TmCoSi (P4/nmm) was studied in r2SCAN, where its bulk modulus B equals 101 GPa.
Within r2SCAN, La2ReO5 (I4/m) is found to have a bulk modulus B of 145 GPa.
the Pb16MnZr15O48(11-1) surface (P1) was studied in r2SCAN, where its surface energy per unit area equals 1.2 J m⁻².
NASICON-type PbTi4(PO4)6 (gap: HSE06) was studied in the Bethe-Salpeter equation (on r2SCAN's bands, from HSE06's gap), where its energy of the lowest optically active exciton (with Eg from HSE06) equals 3.30 eV.
Within r2SCAN+U, BaMn(AsO4)2 (C2/m) is found to have an atomic volume of 14 Å³/atom.
monoclinic LiYO2 was studied in an optimally tuned hybrid with spin-orbit coupling, where its computed energy band gap equals 6.8 eV.
Within r2SCAN+D4, Nb2C (P-3m1) is found to have a bulk modulus B of 234 GPa.
the Mg3Al2(520) surface (P4132) was studied in r2SCAN, where its electron work function equals 3.8 eV.
Within HSE06, Ba3Al3N5 (P-1) is found to have a computed smallest direct band-gap energy Eg,dir of 2.99 eV, a computed fundamental gap including spin–orbit effects of 2.83 eV, a ρ of 5.28 g/cc and an energy relative to competing phases of 37 meV per atom.
the MgCu4In(100) surface (F-43m) (slab: large) was studied in RPBE, where its OH adsorption energy using the revised PBE functional of Hammer, Hansen and Nørskov equals -0.60 eV.
Within r2SCAN+rVV10, against HSE06's band edges, the Zr(Sb) defect in SbS2 (C2/m) is found to have a donor depth below Ec of 0.92 eV, an acceptor level position above Ev of 0.80 eV and a min(ET − EV, EC − ET) for the deepest defect level of 0.80 eV.
Within r2SCAN, the Ca6GeO8(211) surface (Fm-3m) is found to have a surface energy per unit area of 1.4 J m⁻².
The Na(i) defect in Ba2Si5N8 (Pmn21) was studied in the study of a defect (r2SCAN, against HSE06's band edges, with one trapped carrier's self-interaction removed), where its defect formation energy (DFE) with EF at the center of the band gap, under defect-favoring growth conditions equals 2.00 eV and its interstitial E_f at EF = Eg/2 (elemental chemical potential) equals 1.84 eV.
Cu2Mo3Se4 (P-1) was studied in RPBE, where its OH adsorption energy using the revised PBE functional of Hammer, Hansen and Nørskov equals 0.509 eV.
Within r2SCAN+rVV10, the BSe(20-1) surface (C2/m) is found to have a surface energy per unit area of 0.1 J m⁻².
Within HSE06, BiInO4 (Cmmm) is found to have a computed smallest direct band-gap energy Eg,dir of 0.80 eV.
Zn2SiSe4 (I-42m) was studied in G0W0 with spin-orbit coupling, where its computed energy band gap equals 3.5 eV.
Within r2SCAN, the NdZn3V4O12(100) surface (Im-3) is found to have a surface energy per unit area of 1.3 J m⁻².
Within DD-r2SCANH with spin-orbit coupling, MgCdSeS (P3m1) is found to have a computed energy band gap of 3.1 eV.
Within r2SCAN, Rb3Ta(O2)4 (I-42m) is found to have a net magnetization of 0.0 Bohr magnetons per atom.
Bi2SeS2 (R-3m) was studied in r2SCAN+rVV10, where its shear modulus μ equals 21 GPa and its Young modulus equals 52 GPa.
Within r2SCAN+rVV10, CaGeN (P4/nmm) is found to have an elongation ratio of the Wulff shape of 1.434, a flatness of the equilibrium crystal habit of 1, a percentage area of the main crystallographic form in the equilibrium habit of 54 %, a Wulff-averaged surface energy of 0.85 J m⁻², a formation energy of a 5-nanometer particle of -0.722 eV per atom and a Wadell sphericity of the Wulff polyhedron of 0.87.
Within r2SCAN+U+rVV10, the Ni2SbAsO6(001) surface (P-1) is found to have a surface energy per unit area of 1.2 J m⁻².
Within r2SCAN, Ti3Si2 (P4/mbm) is found to have a ρ of 4.38 g/cc, an energy relative to competing phases of 13 meV per atom, a cohesive energy per atom of 5.46 eV per atom and a density of states at the Fermi energy of 0.75 per eV per atom.